Calculations on Ti₃Co₇ intermetallic (space group C2/m) with PBEsol yield a ρ_calc of 8.197 g/cc, an avg. NN distance rNN of 2.429 Å, a cell length a of 12.98 Å, a unit cell dimension b of 3.574 Å, a lattice parameter c of 4.992 Å and a β (conventional cell) of 103.3 °.
With PET-MAD-S 1.6 (machine-learned potential), we obtain for manganese boride (Mn₂B) (space group Fddd) (+3.6% shear strain between [001] and [100]) an elastic strain energy of 6.008 meV atom⁻¹ and a τ of 6.271 GPa.
With r2SCAN, we obtain for Tl₂NbO₃F (space group I4mm) (-1.5% uniaxial strain along [100], other dimensions held) a calculated Eg^dir of 2.940 eV.
With HISS, we obtain for ScPt2Ni (space group I4/mmm) a density of states within about 0.2 eV of the Fermi energy of 0.345 states/eV per atom, a spin polarization ratio near the Fermi energy of -37.85 % and a maximum local spin moment of 1.313 Bohr magnetons.
With PBEsol, we obtain for copper vanadium oxide (CuVO₃) (space group Im3̄) (-3% biaxial strain in the (001) plane) a density of states within about 0.4 eV of the Fermi energy of 0.473 states/eV per atom, an elastic strain energy of 27.39 meV atom⁻¹ and a mean in-plane normal stress in the tension-positive convention of -15.63 GPa.
With PET-OMat-S (machine-learned potential), we obtain for ordered Mg₀.₄Cd₀.₄Zn₀.₂S (space group Imm2) a Hill shear modulus of 20.83 GPa, a Hill Young's modulus EH of 55.66 GPa, a νH of 0.336, an aggregate compressional wave velocity VP of 4.903 km s⁻¹, a polycrystalline transverse sound velocity of 2.439 km s⁻¹ and an elastic Debye temperature θD of 283.8 K.
Calculations on Y2CoPd3 (space group R-3m) with HSE06 yield a magnetic moment per atom of 0.2 Bohr magnetons per atom.
With r2SCAN, we obtain for Hf₂MnRh intermetallic (space group P4/mmm) a cell length a of 3.186 Å, a lattice parameter c of 6.381 Å, a ρ_calc of 13.20 g/cc and an avg. NN distance rNN of 2.739 Å.
Calculations on copper indium bismuth antimonide (Cu₆In₂BiSb) (space group P6̄m2) with vdW-DF yield a density of states within about 0.2 eV of the Fermi energy of 0.410 states/eV per atom.
Calculations on Fe₃GeN (space group Cmcm) with r2SCAN yield a calculated bandgap energy of 0.0 eV.
Calculations on HfZr₂Co₉ intermetallic (space group R3̄m) (-2% biaxial strain in the (0001) plane) with r2SCAN yield a density of states within about 0.4 eV of the Fermi energy of 1.332 states/eV per atom, an elastic strain energy of 14.43 meV atom⁻¹ and a mean in-plane normal stress in the tension-positive convention of -9.653 GPa.
Calculations on OsNi₁₂Ga₃ intermetallic (space group P4/mmm) with MACE-MPA-0 (machine-learned potential) (remark: without LO-TO splitting) yield an ω_max(Γ) of 249 1/cm.
With LDA, we obtain for strontium bismuth oxide (Sr₇Bi₃O₂) (space group I4/mmm) a heat of formation of -1.7 eV per atom.
Calculations on CsH₅P₂O₈ (space group P1̄) (-1.5% biaxial strain in the (100) plane) with r2SCAN yield an average electron effective mass of 0.50 m_0.
Calculations on LaPtAuGa₂ intermetallic (space group P4/nmm) with HSE06 yield a calculated bandgap energy of 0.0 eV.
Calculations on Ag₆Cu intermetallic (space group R3̄) with EAM (force field) yield a bulk elastic modulus of 113 GPa.